According to DFT-HSE06, the iron–calcium complex (Fe_Ga–Ca_Ga) in GaN (gallium nitride) (charge -1, spin 5/2, about Cs symmetry, nucleus: Fe with 4 N at 1.89 to 2.00 Å, part of the defect and with the most spin) (remark: transition-metal guests' couplings missed their lab check; the orbital term is left out, and may be large) has a smallest-magnitude eigenvalue of the iron-57 hyperfine A-tensor of -14.7 MHz, a ⁵⁷Fe hyperfine coupling constant A2 (principal values A1, A2, A3 in order of magnitude) of -15.0 MHz, a principal ⁵⁷Fe hyperfine coupling constant of largest magnitude of -15.7 MHz and a core-polarization contribution to the ⁵⁷Fe isotropic hyperfine coupling constant of -27.0 MHz.